InGaZnO4 (amorphous), O atom (bonded to 2 In and 1 Ga; to 2 In, 1 Ga and 1 Zn without the defect; 2.73 Å from the defect) at an O vacancy (charge +2; the missing O was bonded to 2 In, 1 Ga and 1 Zn; nearest metals In at 2.3 Å, Zn at 2.4 Å, In at 2.5 Å, Ga at 2.8 Å and Zn at 3.3 Å) | r2SCAN (remark: not checked against measurements; a learned potential made the glass; without the cell's charged background, about 0.2 eV higher per unit of positive charge; with the core hole its sign may differ) | O 1s binding energy shift in the initial-state approximation, relative to the O mean in the pristine film: 0.22 eV | change in the atom's initial-state O 1s binding energy on introducing the defect: -0.09 eV
an extra In atom in amorphous Si4O5N2, charge +1, Fermi level at mid-gap, mean over cells' lowest sites | r²SCAN+rVV10 on r²SCAN geometries (remark: not checked against measurements; a learned potential made the glass) | formation energy with μ_In = E(bulk In): 0.42 eV | solution energy relative to an isolated In atom: -2.22 eV
Cl-terminated Si(100)-(2×1), one Cl per dimer atom, etch step (*Si)2(*SiCl)SiCl + HCl(g) → (*Si)2SiCl2 + *SiHCl (HCl breaking the Si-Si dimer bond), lateral cell area of 1.18 nm² | transition-state theory on r²SCAN+rVV10 (remark: this method missed its lab check on barriers; a lower path may exist) | log10 of the rate per empty site in s⁻¹ for gas-phase reactant at 1 Torr crossing the barrier at 25 °C: -22.7 | log10 of the rate per empty site in s⁻¹ for gas-phase reactant at 1 Torr crossing the barrier at 250 °C: -11.9 | log10 of the rate per empty site in s⁻¹ for gas-phase reactant at 1 Torr crossing the barrier at 600 °C: -6.0 | lg(k/s⁻¹) at 25 °C, reactant already adsorbed: -16.6 | lg(k/s⁻¹) at 250 °C, reactant already adsorbed: -5.0
alpha-quartz SiO2 (P3221), Sn on Si's site next to interstitial H, charge 0, spin 1/2, about C1 symmetry, nucleus: O with 1 Si at 1.60 Å and 1 Sn at 2.01 Å, 2.01 Å from the atom with the most spin | DD-PBE0 on HSE06 geometries | ¹⁷O Fermi contact term: -79.2 MHz | b(¹⁷O) in A∥ = a + 2b: -22.5 MHz | ¹⁷O CQ: -4.33 MHz | Voronoi spin population of the atom: 0.130 electrons
gas-phase reaction Bi(vinyl)3 → BiH(vinyl)2 + C2H2 | transition-state theory on CCSD(T)//PBE0-D3(BJ) (remark: not checked against measurements; a lower saddle may have been missed) | base-10 logarithm of the high-pressure limiting rate constant (in s⁻¹) at 200 °C: -15.2 | base-10 logarithm of the high-pressure limiting rate constant (in s⁻¹) at 300 °C: -10.0 | base-10 logarithm of the high-pressure limiting rate constant (in s⁻¹) at 400 °C: -6.3
OH-terminated amorphous HfO2 (6.7 OH nm⁻²), reaction O-[C3H9Si]* + HfCp2Me2 → O-Hf(C5H5)2Me* + [C3H9Si]Me (HfCp2Me2 = bis(cyclopentadienyl)dimethylhafnium) at a full inhibitor layer of (dimethylamino)trimethylsilane (bound by SiMe3(NMe2) + H* → SiC3H9* + C2H7N; 2.5 per nm²), lateral cell area: 1.19 nm² | r²SCAN+rVV10 (remark: not checked against measurements; from a constrained structure, not a true saddle; one patch of a glass that a learned potential made) | ETS relative to the separated reactants: 3.09 eV | activation barrier relative to the adsorbed state: 3.85 eV
gas-phase reaction Te(NEtMe)2 + NH3 → Te(NH2)(NEtMe) + HNEtMe | transition-state theory on PBE0-D3(BJ) (remark: not checked against measurements; the barrier from the reactants' complex may be much higher) | log10 of the effective first-order rate constant in s⁻¹ for 100 Pa of coreactant at 200 °C: -4.8 | log10 of the effective first-order rate constant in s⁻¹ for 100 Pa of coreactant at 300 °C: -3.5 | log10 of the effective first-order rate constant in s⁻¹ for 100 Pa of coreactant at 400 °C: -2.6
SiO2/Si0.75Ge0.25(001) strained to Si, interstitial H (charge -1; 0.7 Å into the amorphous SiO2 from the interface; nearest its centre are H at 0.0 Å, Si at 1.5 Å and O at 2.3 Å) in a stack | PBEsol on HSE06 geometries (remark: atoms' shifts narrowly missed their lab check; one small model of the interface; the alloy is an ordered stand-in) | defect-induced Si 2p core-level binding energy shift (initial-state approximation, single atom at 2.8 Å from the defect centre, higher-valued of 2 groups there): -0.43 eV | change in initial-state Si 2p binding energy caused by the defect at one atom 2.9 Å from its centre: -0.31 eV | change in initial-state O 1s binding energy caused by the defect at one atom 2.9 Å from its centre: -0.29 eV | change in initial-state Si 2p binding energy caused by the defect at one atom 3.0 Å from its centre: -0.55 eV | change in initial-state O 1s binding energy caused by the defect at one atom 3.4 Å from its centre: -0.26 eV | change in initial-state Si 2p binding energy caused by the defect at one atom 3.6 Å from its centre: -0.47 eV
GeNb3S6 (P63/mcm), r2SCAN structure | r2SCAN | ⟨vF⟩: 3.86 ×10⁵ m/s
the aqueous cleavage of the Si-H bond of SiH(SiH3)2-H (a cluster model of silicon) by OH⁻, 3 further explicit waters, etchant at 1 mol/L, associative path | ωB97M-V/C-PCM//B3LYP-D4 (remark: this method missed its lab check) | activation free energy at 25 °C (largest rise from the reactants or any earlier minimum): 65.9 kJ/mol | log10 of the reaction rate per bond in 1/s from the Eyring equation at 25 °C with 1 M etchant: 1.2
amorphous Si3N4 with surface densities of 4.3 NH2 and 4.3 NH per nm², bis(ethylcyclopentadienyl)ruthenium adsorbed on a full inhibitor layer of butanoic acid (bound by nPrCOOH + NH2* → C4H7O2* + NH3; 4.3 per nm²), less one molecule per cell,, A = 1.16 nm², P = 10 Pa | transition-state theory on HSE06-D3(BJ)//r²SCAN+rVV10 (remark: not checked against measurements; one patch of a glass that a learned potential made; the slab has a lower form; with estimated vibrations) | log10(θ) at adsorption-desorption equilibrium for the intact molecule, 250 °C, reactions ignored: -7.8
OH-terminated amorphous TiO2 (4.1 OH nm⁻²), reaction AcOH → OAc* + H* (by O-H scission; AcOH = acetic acid), lateral cell area: 1.46 nm² | r²SCAN+rVV10 (remark: one patch of a glass that a learned potential made) | bond distance of the new H-O bond in the final state: 0.98 Å | bond distance of the new O-Ti bond in the final state: 2.16 Å
Si-terminated bare CoSi2(111) surface (outermost trilayer Si-Co-Si), surface Si atom (bonded to 3 Co and 3 Si, and to C of the adsorbate; level with the adsorbate-free surface's top heavy atom) beside reacted AlMe2(OiPr) (split into C4H10AlO (on Co and Si) and CH3 (on Si)), adsorbed at an areal density of 0.91/nm² | r²SCAN on r²SCAN+rVV10 geometries (remark: other products may be lower) | ground-state q_Bader(Si): 1.06 e | Bader charge on Si in the core-hole state, including the charge of the hole: 0.02 e
reaction Ru(CH2CHCHCH2)(PhEt)* → Ru(CH2CHCHCH2)* + PhEt* on Ru(0001) precovered with 3.8 NH per nm², 1.59 nm² cell, PhEt: ethylbenzene | r²SCAN+rVV10//rev-vdW-DF2 (remark: the same calculation in rev-vdW-DF2 missed its lab check on clean surfaces' barriers; the top lies below the separated reactants or products) | energy barrier for the surface reaction from the adsorbed initial state: -0.01 eV | transition-state energy referenced to the vapor-phase reactant: -2.51 eV
sinoite (disilicon dinitride oxide), (H_i–Al_Si) defect complex, charge +1, spin 1/2, about C1 symmetry, nucleus: Si with 1 O at 1.61 Å and 3 N at 1.70 to 1.77 Å, 1.77 Å from the atom with the most spin | DD-PBE0 on HSE06 geometries (remark: the isotropic part lacks core polarization) | isotropic hyperfine constant a(²⁹Si): 27.7 MHz | A_dip(²⁹Si) (A∥ = A_iso + 2A_dip): 0.37 MHz
the reaction MoCl5* + H* → MoCl4* + HCl* on Mo(321) | optB88-vdW//rev-vdW-DF2 (remark: this method puts whole depositions too far uphill) | ΔE_rxn (species adsorbed separately): 1.57 eV